Reacted BF3 (split into BF2 (on O) and F (on Si)) on dried amorphous SiO2, with strained, exposed Si and 1.4 free OH per nm² (coverage 0.69 per nm²) was studied in r2SCAN on r2SCAN+rVV10 geometries (remark: one small patch, and a learned potential made the glass; the surface is metastable, as it has a lower form; other products may be lower), where its vacuum level (VL) shift due to the adsorbate, referenced to the adsorbate-free surface equals 0.16 eV.